First-principles data

compound & symmetry & system & method & remark & result \\
\hline
ordered MgMnSn0.75Ge0.25 & I4mm & - & LDA & - & net magnetic moment μ 1.05 μB/atom \\
SrCaS2 & P4/mmm & +1.5% biaxial strain in the (001) plane & HSE06 & - & computed Eg^dir 3.436 eV \\
La4Lu3ScO12 & P-1 & - & HSE06 & - & density 7.636 g/cc; mean nearest-neighbour distance 2.206 Å; lattice parameter along the a axis 5.770 Å; unit cell dimension b 5.960 Å; cell length c 8.331 Å; average distance between Lu and its 6 nearest neighbours 2.212 Å \\
LiZrPtGa & F-43m & - & r2SCAN & - & cell volume per atom 15.7 Å^3/atom \\
CdMg2S2Se & R3m & at 2 GPa & PET-OMat-S+D3(BJ) (machine-learned potential) & without LO-TO splitting & highest optical phonon frequency at Γ 360 1/cm \\
BaMgCu2P2 & P-3m1 & -0.5% biaxial strain in the (11-20) plane & BEEF-vdW & - & DOS near EF (about ±0.2 eV) 0.073 states/eV per atom; strain energy 0.444 meV per atom; mean in-plane stress σ∥ (positive = tensile) -0.712 GPa \\
Ba2InO3Br & P4/nmm & - & DD-r2SCANH & - & computed band gap Eg 4.40 eV \\
WV4C5 & P-6m2 & - & PBEsol & - & stiffness matrix element C33 763.8 GPa; stiffness matrix element C44 114.2 GPa; isotropic Poisson ratio (VRH) 0.287; aggregate compressional wave velocity VP 8.176 km/s; transverse acoustic velocity vT in polycrystalline form 4.467 km/s; Debye temperature from elastic constants 705.1 K \\